According to r2SCAN, the (1 0 0) face of ordered PtGe0.5Si0.5 in Pmma (4.9 Å thick) has a work function of 4.82 eV.